Simulation summary

| Compound | Space group | System | Theory | Remark | Result |
|---|---|---|---|---|---|
| adsorbate-free Co (0001) facet | - | C atom (in CH3; bonded to 3 H, and to 3 Co of the surface) of reacted AlHMe2 (split into CH3Al (on Co), H (on Co) and CH3 (on Co)), coverage 1.19 × 10¹⁴ cm⁻² | RPBE ΔSCF on r²SCAN+rVV10 geometries | its lab check passed, but had no case like this; other products may be lower | C 1s BE (vs. E$_F$, one-point calibration to experiment) 283.89 eV |
| the reaction CoCp2* → Co(cyclo[CCHCHCHCH])(Cp)* + H* on Co/Si-terminated CoSi(100) precovered with 6.4 Cl per nm² | - | 1.56 nm² cell | r²SCAN+rVV10//rev-vdW-DF2 | the same calculation in rev-vdW-DF2 missed its lab check on clean surfaces' barriers; the slab's lower magnetic state isn't used; it binds differently on the clean surface | coverage-induced shift of the transition-state energy from its clean-surface value, both relative to the gas phase -0.28 eV |
| Al$_3$Ir | P6$_3$/mmc, #194 | free-standing (11$\bar{2}$0) nanofilm (thickness 0.64 nm), thickness of 3 atomic planes | PBEsol on rescaled r²SCAN geometries | - | Fermi-level DOS per atom 0.370 states/(eV atom) |
| a-HfO$_2$ between two Ti$_3$AlC(001) contacts | - | Ti atom (bonded to 1 H at 1.96 Å, 2 C at 2.07 Å and 2 Al at 2.86 to 2.99 Å; bonded to the added H; 2.2 Å into the electrode from the electrode's other outer plane) at interstitial H (4.0 Å into the electrode from the electrode's outer plane) in a stack | r²SCAN ΔSCF | atoms' shifts narrowly missed their lab check; one small model of the interface; the stack's own moments are left out | E$_B$(Ti 2p, with defect) − E$_B$(Ti 2p, same atom without defect) -0.04 eV |